Zr4TaB2 (I4/mcm) by r2SCAN → net magnetic moment μ 0.0 Bohr magnetons per atom
Cs4Li2Cu4CoAlF24 (P2/m) by r²SCAN+U (remark: the magnetic order is undecided) → net magnetic moment μ 0.1 Bohr magnetons per atom
Tb2ScGe2 (P4/mbm) by r2SCAN (remark: 4f moments left out) → net magnetic moment μ 0.1 Bohr magnetons per atom
AgBi3 (P-1) by r²SCAN+rVV10 → net magnetic moment μ 0.0 Bohr magnetons per atom
L21 Pd2TiSn by r2SCAN → net magnetic moment μ 0.0 Bohr magnetons per atom
Th2O2S (P-3m1) by r2SCAN → net magnetic moment μ 0.0 Bohr magnetons per atom
GeNbO (C2) by r2SCAN (remark: the magnetic order is undecided) → net magnetic moment μ 0.0 Bohr magnetons per atom
Cs4Au3Sn (I-43m) by r2SCAN → net magnetic moment μ 0.0 Bohr magnetons per atom
Ba2FeN2 (I4/mmm) by r2SCAN (remark: the magnetic order is undecided) → net magnetic moment μ 0.0 Bohr magnetons per atom
Hf5Ti2B2 (C2/m) by r2SCAN → net magnetic moment μ 0.0 Bohr magnetons per atom
BaCu3O4 (P2/m) by r²SCANh → net magnetic moment μ 0.0 Bohr magnetons per atom
Th2COTe (I-4m2) by r2SCAN → net magnetic moment μ 0.0 Bohr magnetons per atom
SnV2O5 (C2/c) by r²SCAN+U+rVV10 → net magnetic moment μ 0.5 Bohr magnetons per atom
AuZn2Bi (Cm) by r²SCAN+rVV10 → net magnetic moment μ 0.0 Bohr magnetons per atom
CaSn(CO3)2 (P2_1) by r²SCAN+rVV10 → net magnetic moment μ 0.0 Bohr magnetons per atom
Be3SiO4 (C222) by r2SCAN → net magnetic moment μ 0.0 Bohr magnetons per atom
L12 Mn3Ir by r2SCAN → net magnetic moment μ 0.9 Bohr magnetons per atom
Ag2Nb2S5 (Pnma) by r2SCAN → net magnetic moment μ 0.0 Bohr magnetons per atom
HfNb2O7 (I4mm) by r²SCAN+rVV10 → net magnetic moment μ 0.0 Bohr magnetons per atom
Sr2Gd2O5 (P4/mmm) by r2SCAN → net magnetic moment μ 0.0 Bohr magnetons per atom
YTi3O6 (Ia-3) by r²SCAN+U → net magnetic moment μ 0.0 Bohr magnetons per atom
Zr2TiNbSb2 (Immm) by r2SCAN → net magnetic moment μ 0.0 Bohr magnetons per atom
Fe2SiO4 (I-42d) by HSE06 → net magnetic moment μ 0.0 Bohr magnetons per atom
BaBiCuF7 (P1) by r2SCAN → net magnetic moment μ 0.0 Bohr magnetons per atom
Cs2SrSnI6 (P2_1/c) by r2SCAN → net magnetic moment μ 0.0 Bohr magnetons per atom
beta-TlB3O5 by r²SCAN+rVV10 → net magnetic moment μ 0.0 Bohr magnetons per atom
PdF2-type CoF2 by r²SCAN+U → net magnetic moment μ 0.0 Bohr magnetons per atom
B-type Y2O3 by r²SCANh → net magnetic moment μ 0.0 Bohr magnetons per atom
Sc5CS4 (C2/m) by r2SCAN → net magnetic moment μ 0.0 Bohr magnetons per atom
NaCa3Mn8Si8 (P4/mmm) by r2SCAN → net magnetic moment μ 0.0 Bohr magnetons per atom
FeAlO3 (R3c) by r2SCAN → net magnetic moment μ 0.0 Bohr magnetons per atom; vs experimental value: FeAlO3 (orthorhombic, Pna21): saturation moment per atom 0.08 μB (powder, approximate, spontaneous magnetization per Fe)
Ag2MnCO2F5 (P-1) by r²SCANh → net magnetic moment μ 0.0 Bohr magnetons per atom